r²SCAN gives Na on Zr's site in HfZrO4 in Cmmm (remark: this charge state isn't settled) a Bader charge of the Na atom in charge state +1 of 0.87 e.